Simulation summary

## Sc2CoAl4Ge2 [I4/mmm]
r2SCAN results
phonon energy ħω below which 50% of the resistivity ρ(77 K) arises: 20 meV

## Y6ScSe8 [Fm-3m]
r2SCAN results
phonon energy ħω below which 50% of the resistivity ρ(77 K) arises: 12 meV